Computed values

interstitially incorporated Ge in amorphous Zr₂Al₂O₇, averaged over cells with only the lowest-energy site of each counted | HSE06 on r2SCAN geometries (remark: not checked against measurements; a learned potential made the glass) | (+4/+2) CTL above the VBM: 2.89 eV | (+2/0) CTL above the VBM: 3.95 eV
gas-phase dissociative electron attachment e⁻ + ScH(iPr)2 → ScH(iPr) + iPr⁻ | r2SCAN-D4//ωB97X-D3(BJ) (remark: not checked against measurements) | E_th (thermochemical, 0 K): 2.97 eV
N(CH₃)₂* + SiI₃* formation from SiI₃N(CH₃)₂* on the (210) plane of HfSi with a terminating Si layer (unit cell edges b < c < a) | rev-vdW-DF2 (remark: this method missed its lab check; an adsorbate has partly split; it probably has a faster way to split; only an estimate, as no saddle converged) | activation energy from the adsorbed reactant: 0.18 eV
cubic TiN (titanium(III) nitride) in Fm3̄m, #225, cleavage along a (100) plane doped with O at N sites, O sheet, 2.79 per nm² or 1 per 4 primitive cells of the plane, charge-balanced cell, separation between atomic planes 2.12 Å apart, outermost atoms Ti and N on either side | r2SCAN+rVV10 on r2SCAN geometries (remark: not checked against measurements) | E_seg per O atom (bulk → relaxed cleavage surface, negative values weaken cohesion): -0.33 eV | relative change in relaxed W_sep vs. the pure crystal: -4.2 % | relaxed work of separation W_sep (both surfaces combined): 3.43 J/m2
aqueous H₂O₂ with HCl oxidizing the Ge-Ge bond of the germanium model cluster GeH(GeH₃)₂-GeH₃, 3 additional explicit water molecules, 1 M preassociated etchant, single-step oxidation | ωB97M-V/SMD//B3LYP-D4 (remark: this method missed its lab check) | ΔG of the reactant complex vs. separated reactants (25 °C): 29.3 kJ/mol | ΔG of the product complex vs. separated reactants (25 °C): -337.1 kJ/mol
interstitially incorporated Rh in amorphous As₂Se₃, averaged over cells with only the lowest-energy site of each counted | r2SCAN+rVV10 on r2SCAN geometries (remark: not checked against measurements; a learned potential made the glass; the guest binds to a flaw of the glass in some cells) | (+3/+1) CTL above the VBM: 0.04 eV | (+1/-1) CTL above the VBM: 0.61 eV
Si-N bond breaking by H2O (H₃PO₄-assisted, aqueous, Si3N4 cluster model Si(NH₂)₃-NH₂), 3 extra explicit H2O, [etchant] = 1 M, associative pathway | r2SCAN-D4/SMD//B3LYP-D4 (remark: this method missed its lab check) | ΔG for forming the fourth intermediate, an adduct, from the isolated reactants at 25 °C: -85.4 kJ/mol
GeH(OH)₂-SiH₃ cluster model of SiGe in the second intermediate state of germanium–silicon bond scission by NH₂O⁻ in water, 3 further explicit waters, etchant at 1 mol/L, associative path; at this point: with the bond broken and a new group on the center | ωB97M-V/SMD//B3LYP-D4 | intrinsic atomic orbital (IAO) charge on the Ge center: 1.49 e | leaving-silicon IAO charge: -0.28 e